| crystal | space group | system | functional | remark | result |
|---|---|---|---|---|---|
| gas-phase dissociation SnMe3(NiPr2)⁺ → SnMe3⁺ + NiPr2 | - | - | ωB97M-V//ωB97X-D3(BJ) | not checked against measurements | D(0 K) 2.22 eV |
| amorphous ternary oxide containing indium and zinc in a mole ratio of 1 to 1 | - | Zn atom (bonded to 4 O at 1.91 to 2.03 Å), pristine structure from quench run 5 | r2SCAN with semicore states | such values missed their lab check; a learned potential made the glass | ⁶⁷Zn quadrupole coupling constant (C_Q) 15.7 MHz |
| 4H-carborundum | - | B-for-Si substitution complexed with a P-for-Si substitution (BSi–PSi), 4H host, defect with charge 0 and Cs point-group symmetry | r2SCAN | the defect has a further local mode, which wasn't calculated | average distance between the defect P atom and 4 neighboring C atoms 1.828 Å; average distance between the defect B atom and 3 neighboring C atoms 1.753 Å; total spin moment m_spin 0 Bohr magnetons |
| initially bare GaAs(110), after adsorbing 3.0 H per nm² | - | 1.35 nm² cell | r2SCAN+rVV10 | - | N_broken (back bonds, per cell) 0 |
| hydroxylated HfO2 (monoclinic) (-111), 2.3 terminal + 2.3 bridging OH/nm^2 | - | reaction Fe(CO)5 → Fe(CO)4* + CO (neutral ligand's displacement), 1.31 nm² supercell | r2SCAN+rVV10 | - | TS distance between the Fe and O atoms that become bonded 2.45 Å; transition-state interatomic distance of the Fe–C bond broken in the reaction 2.09 Å; lower bound on ν‡ (imaginary mode, absolute value) 179 cm-1 |
| H2F3⁻ attack on a Si(CH3)(OH)2-NHSiH3 cluster representing SiCN with Si–N bond rupture in aqueous medium | - | 3 extra explicit H2O, [etchant] = 1 M, associative pathway | ωB97M-V/SMD//B3LYP-D4 | this method missed its lab check; ωB97M-V's Si-N barriers are far below those from measured etch rates | in vacuo electronic energy contribution to the free energy of activation at 25 °C -48.7 kJ mol⁻¹; implicit solvation term in ΔG‡ (25 °C) 23.1 kJ mol⁻¹; vibrational zero-point term in the activation Gibbs energy at T = 25 °C 18.8 kJ mol⁻¹; ΔH‡_thermal (25 °C, excl. ZPE) -1.1 kJ mol⁻¹; −TΔS‡ at 25 °C 59.8 kJ mol⁻¹ |
| wurtzite AlN with 6.25% Mg and 2.08% Mo on the cation sublattice | - | fully relaxed, one Al44Mg3MoN48 SQS, uniform switching through the layered hexagonal (P6_3/mmc) structure | r2SCAN+rVV10 | not checked against measurements | polarisation switching barrier 179.1 meV per formula unit; ΔE(reversed − initial), same dopant site occupancy -5.1 meV per formula unit; ½ΔP on switching, c-axis component 131.9 μC/cm² |
| surface-bound Al(CH3)F2 on aluminum-terminated Ni2Al3(10-11) | - | - | rev-vdW-DF2 | this method missed its lab check on binding energies | ΔG_ads (harmonic approximation, 200 °C, 10 Pa) -0.99 eV; ΔG_ads (harmonic approximation, 300 °C, 10 Pa) -0.72 eV; ΔG_ads (harmonic approximation, 400 °C, 10 Pa) -0.46 eV |
| zinc blende Al0.75Sc0.25N:P with P on 2.08% of anion sites | - | zero external stress, random alloy modelled by one Al36Sc12PN47 SQS | r2SCAN+rVV10 | - | effective number of nearest neighbors of P 4.0; mean bond distance of P to its bonded neighbours 2.260 Å |
| bare GaAs(110) | - | reaction Al (adatom) + Ga (top layer) → Al (top layer) + Ga (adatom) (an adatom's exchange into the top layer), 1.35 nm² supercell | RPBE//r2SCAN+rVV10 | not checked against measurements | back-reaction barrier (largest minimum-to-saddle climb) 1.46 eV |
| orthorhombic silicon carbodiimide nitride | No. 41 | Be-for-Si substitution (BeSi) | HSE06 | - | full width at half maximum of the emission band at 300 K for electron capture at charge -1 0.65 eV |
| hafnium zirconate | No. 7 | N-for-O substitution complexed with a Si-for-Hf substitution (NO–SiHf), polar orthorhombic phase, Hf and Zr in alternate (001) planes, charge +2, spin 1/2, on the O site with 2 Hf and 2 Zr at a mean 2.19 Å, about C1 symmetry, nucleus: N with 1 O at 1.36 Å, 1 Si at 1.81 Å and 1 Zr at 2.39 Å, part of the defect and with the most spin | HSE06 | the sign means little, as η is near 1 | ¹⁴N nuclear quadrupole coupling constant 4.87 MHz; quadrupole asymmetry parameter 0.92 |
| tetragonal SrTiO3(001) (TiO2 termination), clean at the outset, after O→F exchange of 7.4 O per nm² with 2 F per O removed | - | 1.21 nm² supercell | HSE06//r2SCAN+rVV10 | a rebuilt layer, which a real surface needn't reach; the slab may be too thin | highest occupied state of the slab's upper half relative to the vacuum level -7.83 eV; conduction band edge of the slab's upper half on the absolute (vacuum) scale -3.70 eV |
| α-quartz silicon(IV) oxide | - | Zr-for-Si substitution complexed with an O self-interstitial (Zr_Si–O_i), total magnetic moment 1 μB for q = -1 and 0 μB for q = -2, metastable configuration at q = -2 | HISS | such values missed their lab check | energy released on relaxing charge state -1 from the equilibrium geometry of charge state -2 to its own 2.39 eV; energy released on relaxing charge state -2 from the equilibrium geometry of charge state -1 to its own 2.50 eV |
| non-crystalline In–Ga–Zn oxide with [In]:[Ga]:[Zn] = 3:2:1 | - | O atom (bonded to 2 In and 1 Ga at 1.88 to 2.11 Å), pristine structure from quench run 7 | LAK on r2SCAN geometries | such values missed their lab check; a learned potential made the glass | NQCC C_Q for ¹⁷O 4.64 MHz |
| dissociation of adsorbed Cl2 into 2 Cl adatoms on the Si-terminated NiSi2(111) surface | - | - | r2SCAN+rVV10//rev-vdW-DF2 | the same calculation in rev-vdW-DF2 missed its lab check; no saddle, as the path falls straight to the products; a reactant or product has no intact minimum | highest energy on the proposed pathway, relative to the vapour-phase reactant -0.26 eV |
| the gas-phase protolysis SiH2ClF + HF → SiH2F2 + HCl | - | - | transition-state theory with Eckart tunneling on ωB97M-V//ωB97X-D3(BJ) | this method missed its lab check on rates | high-pressure-limit log₁₀(reaction efficiency per collision) at 100 °C -16.5; high-pressure-limit log₁₀(reaction efficiency per collision) at 200 °C -13.9; high-pressure-limit log₁₀(reaction efficiency per collision) at 300 °C -12.1; high-pressure-limit log₁₀(reaction efficiency per collision) at 400 °C -10.9 |
| gas-phase dissociative ionization e⁻ + PhPO3H2 → Ph + PO(OH)2⁺ + 2 e⁻ | - | parent molecule: phenylphosphonic acid | CCSD(T)//ωB97X-D3(BJ) | not checked against measurements | thermodynamic threshold energy at 0 K 12.47 eV |
| Al | Fm-3m | P migration by the interstitial mechanism, under 1 bar each of PH3 and H2, as if the solution stayed dilute and no compound formed | PBEsol + harmonic transition-state theory on rescaled r2SCAN geometries and vibrations | not checked against measurements; the barrier differs much at the rougher settings that chose the path | log₁₀[Φ/(atoms m⁻¹ s⁻¹)] at 100 °C -7.2; log₁₀[Φ/(atoms m⁻¹ s⁻¹)] at 400 °C 6.2; log₁₀[Φ/(atoms m⁻¹ s⁻¹)] at 800 °C 12.5 |
| tetragonal perovskite barium metatitanate | - | Ir-for-Ti substitution (IrTi), best-case growth conditions for incorporation, μ_Ir = 0 eV and μ_Ti = -7.76 eV with the elemental standard states as zero | r2SCAN with HSE06 band edges | the perfect host is probably unstable at 0 K; not checked against measurements | formation energy in the +3 charge state with the Fermi level at the valence band maximum -3.79 eV; formation energy in the +2 charge state with the Fermi level at the valence band maximum -3.15 eV; formation energy in the +1 charge state with the Fermi level at the valence band maximum -1.62 eV; formation energy in the 0 charge state with the Fermi level at the valence band maximum 0.09 eV; formation energy in the -1 charge state with the Fermi level at the valence band maximum 1.86 eV; formation energy with the Fermi level at midgap 0.03 eV |
| cubic SrTiO3 (Pm-3m) with Si at 6.25% of the Ti positions and a dopant density of 1.0 × 10²¹ /cm³ | - | periodically doped with neutral impurities, r2SCAN cell parameters from before doping, excluding SOC | LAK on r2SCAN geometries | not checked against measurements | VBM shift upon doping, with host-core alignment 0.063 eV; VBM spectral weight 98 %; fraction of the valence band edge state on silicon 0.0 %; E_C(doped) − E_C(undoped) with the host cores aligned 0.025 eV; unfolded spectral weight of the conduction band minimum 90 %; fraction of the conduction band edge state on silicon 0.1 % |
| V_Ga close to the coherent Al0.5Ga0.5N/GaN(0001) heterointerface, Al0.5Ga0.5N strained to GaN | - | 1.6 Å into the GaN from interface 2, the N face, (000-1), of GaN against Al0.5Ga0.5N, at a site bonded to 4 N, Fermi level at the VBM of GaN, against α-Ga | HSE06 | one site in one model; a broken-symmetry spin state; a hybrid's energy for a metal is a doubtful reference; not checked against measurements | formation energy of the defect with charge q = +1 7.20 eV |
| monoclinic tungstia | No. 14 | interstitial Ru (Ru_i), dopant-favourable growth limit, μ_Ru − μ_Ru(elemental) = 0 eV | r2SCAN with HSE06 band edges | a lower state may be missing; an unsure finite-size correction; not checked against measurements | formation energy in the +6 charge state with the Fermi level at the valence band maximum -10.81 eV; formation energy in the +5 charge state with the Fermi level at the valence band maximum -9.85 eV; formation energy with the Fermi level at midgap -2.09 eV |
| freestanding (001)-oriented antipolar Pbca Hf0.5Zr0.5O2 thin film with a thickness of 6 cation layers | - | indexed with a 10.0 × 5.2 × 5.1 Å unit cell, Hf and Zr alternating plane by plane, unpassivated faces, 2 La at Hf sites plus 1 vacant O site per 53 Å² cell, dopants in the outermost cation layer | one-shot HSE06 on r2SCAN+rVV10 orbitals and geometries | not checked against measurements | solution energy E_sol of La from hexagonal La2O3, with release of monoclinic HfO2 -0.885 eV per La |
| trigonal tungsten hemicarbide | No. 162 | vacancy-mediated Cd diffusion, occupying the W lattice site, associated with a missing W atom | optB86b-vdW on r2SCAN geometries | the same calculation in r2SCAN missed its lab check | E_a for diffusion at constant c_v 2.87 eV |
| wurtzite gallium mononitride | No. 186 | F-for-N substitution complexed with a P-for-N substitution (FN–PN), charge +1, spin 1/2, about C1 symmetry, nucleus: Ga with 4 N at 1.94 to 1.95 Å, 3.14 Å from the atom with the most spin | HSE06 | this charge is never the stable one | ⁶⁹Ga quadrupole coupling constant 5.01 MHz; quadrupole asymmetry parameter 0.72; Voronoi spin population of the atom 0.008 electrons; N_s↑ − N_s↓ in the atom's PAW sphere 0.003 electrons; p contribution to the site's PAW-sphere spin magnetisation 0.004 electrons; integrated d spin density inside the atomic PAW sphere 0.002 electrons |
| reaction Mo(acac)3* → Mo(CH3C(O)CC(CH3)O)(acac)2* + H* on Mo(110) precovered with 3.4 C2H5 per nm² | - | 1.75 nm² cell, acac: acetylacetonate | harmonic transition-state theory on RPBE//rev-vdW-DF2 | may be too fast, as any rise to the separated fragments isn't counted; the reactant is unbound in this method, so this means little | log10 of the forward rate constant in s⁻¹ at 200 °C 12.6; log10 of the forward rate constant in s⁻¹ at 300 °C 12.7; log10 of the forward rate constant in s⁻¹ at 400 °C 12.9 |
| the reaction Al(N(CH3)2)(Cp)* → Al(N(CH3)2)* + (Cp)* on Al-terminated D023-ZrAl3(110) | - | - | optB88-vdW//rev-vdW-DF2 | the same calculation in rev-vdW-DF2 missed its lab check | transition-state energy relative to the adsorbed reactant 0.55 eV |
| non-crystalline In–Ga–Zn oxide with [In]:[Ga]:[Zn] = 1:1:2 | - | In atom (bonded to 6 O; 3.63 Å from the defect) at an O vacancy holding one H (charge +1; as H on metal; the missing O was bonded to 1 Ga and 2 Zn; nearest metals Ga at 1.9 Å, Zn at 1.9 Å, Zn at 2.5 Å, Ga at 3.3 Å and Zn at 3.4 Å) | LAK on r2SCAN geometries | such values missed their lab check, which had only other elements; a learned potential made the glass | ¹¹⁵In quadrupole coupling C_Q (eQV_zz/h) -121 MHz |
| wurtzite AlN | P63mc | Hf on Al's site next to Ti on Al's site, charge -1, spin 3/2, about C1 symmetry, nucleus: Hf with 4 N at 2.02 to 2.15 Å, part of the defect, 2.75 Å from the atom with the most spin | HSE06 | the ground state is unsure | Voronoi spin population of the atom 0.456 electrons; N_s↑ − N_s↓ in the atom's PAW sphere 0.006 electrons; p contribution to the site's PAW-sphere spin magnetisation 0.017 electrons; integrated d spin density inside the atomic PAW sphere 0.285 electrons |
| Si(001)-(2×1):Br | - | neutral S atom on Si's site, 2.36 nm² supercell | RPBE//r2SCAN+rVV10 | r2SCAN+rVV10 missed its lab check | E(layer 3, between dimer rows) − E(layer 9) 0.12 eV; segregation energy from layer 9 to layer 4 (between dimer rows), negative if favorable 0.00 eV; segregation energy from the ninth to the fourth atomic layer (under a dimer row), negative if favourable -0.10 eV; sixth-layer segregation energy, referenced to the ninth layer, negative if favourable 0.00 eV; segregation energy from layer 9 to the outermost layer with the Br at that surface site desorbed as ½ Br2, negative if favored -0.50 eV |
| AlP:Be (F-43m, [Be] = 1.5×10²¹ cm⁻³, 6.25% of the Al sublattice) | - | periodically doped with neutral impurities, r2SCAN cell parameters from before doping, excluding SOC | HSE06 on r2SCAN geometries | not checked against measurements | band velocity at E_F normalised to the undoped value after correction for band folding by the dopant array 1.02; Fermi-surface spectral weight of the unfolded band 92 %; contribution of beryllium orbitals to the band on the Fermi surface (FS) 2.3 %; contribution of the replaced host atom to the band at the Fermi surface before doping 1.1 % |